formula & symmetry & case & functional & remark & result \\
\hline
Au4Ag2ZnCd & I4/mmm & - & rev-vdW-DF2 & doubtful: it includes the strain energy of another functional's geometry & enthalpy of mixing ΔH_mix from the P4/mmm end members Au2AgZn and Au2AgCd 18.38 meV/atom \\
Cl3GeNa & R3c & (0001) biaxial strain, ε = +2.25% & GAM & - & lowest zone-centre optic mode frequency (negative when imaginary) 44.25 cm⁻¹; one-third of the trace of the high-frequency dielectric tensor 2.764; directionally averaged long-wavelength refractive index 1.663; birefringence Δn (n_e − n_o) -0.034 \\